Computed values

Al(111)/baddeleyite-type ZrO<sub>2</sub>(001) interface by r2SCAN+rVV10 -> vertical distance across the interface 1.73 Å
Ir(001)/β-gallia-type Ga<sub>2</sub>O<sub>3</sub>(100) interface by r2SCAN+rVV10 -> vertical distance across the interface 2.22 Å
TiN(001)/Li<sub>2</sub>SiO<sub>3</sub>(100) interface by r2SCAN+rVV10 -> vertical distance across the interface 2.13 Å
V(110)/baddeleyite-type ZrO<sub>2</sub>(001) interface by r2SCAN+rVV10 -> vertical distance across the interface 1.23 Å
Au(111) on TiB(101) (FeB structure) by r2SCAN+rVV10 -> vertical distance across the interface 1.87 Å
Rh(111)/SnO<sub>2</sub>(100) interface by r2SCAN+rVV10 (remark: the interface didn't stay intact) -> vertical distance across the interface 1.32 Å
CuZn(110)/CaWO<sub>4</sub>(001) interface by r2SCAN+rVV10 -> vertical distance across the interface 2.40 Å
In(101)/HfC(110) interface by r2SCAN+rVV10 -> vertical distance across the interface 2.10 Å
Li(110) on Hf-ended SrHfO3(101) (orthorhombic perovskite structure) by r2SCAN+rVV10 -> vertical distance across the interface 1.77 Å
Cr(110) on HfO2(210) (polar orthorhombic hafnia structure) by r2SCAN+rVV10 -> vertical distance across the interface 1.72 Å
Pb(001) on TiC(110) (rock salt structure) by r2SCAN+rVV10 -> vertical distance across the interface 2.02 Å
Pd(111) on Zr-ended ZrB2(0001) (aluminium diboride structure) by r2SCAN+rVV10 -> vertical distance across the interface 2.29 Å
V(110) on LiTaO3(10−10) (lithium niobate structure) by r2SCAN+rVV10 -> vertical distance across the interface 1.32 Å
CoAl(110)/polar orthorhombic hafnia-type ZrO<sub>2</sub>(210) interface by r2SCAN+rVV10 -> vertical distance across the interface 1.60 Å
Ag(111)/AlF<sub>3</sub>(11−20) interface by r2SCAN+rVV10 -> vertical distance across the interface 2.70 Å
Ti(0001)/LaScO<sub>3</sub>(001) interface by r2SCAN+rVV10 -> vertical distance across the interface 1.25 Å